Calculated properties

- nickel germanide Ni₇Ge₄ (Imm2): DFT (r2SCAN) interband ε_2 at 3 eV 9.2, interband ε_2 at 5 eV 13
- Ti5Si2P2 (Cmce): DFT (r2SCAN) interband ε_2 at 0.5 eV 71, interband ε_2 at 0.75 eV 51, interband ε_2 at 1 eV 39, interband ε_2 at 1.25 eV 29, interband ε_2 at 1.5 eV 22, interband ε_2 at 2 eV 15
- calcium iridium arsenide CaIr₂As₂ (P4/nmm): DFT (r2SCAN) interband ε_2 at 0.5 eV 43, interband ε_2 at 0.75 eV 35, interband ε_2 at 1 eV 32, interband ε_2 at 1.25 eV 23, interband ε_2 at 1.5 eV 20, interband ε_2 at 2 eV 16
- calcium gold silicide Ca₅AuSi₂ (I4/mcm): DFT (r2SCAN) interband ε_2 at 3 eV 8.1, interband ε_2 at 5 eV 5.7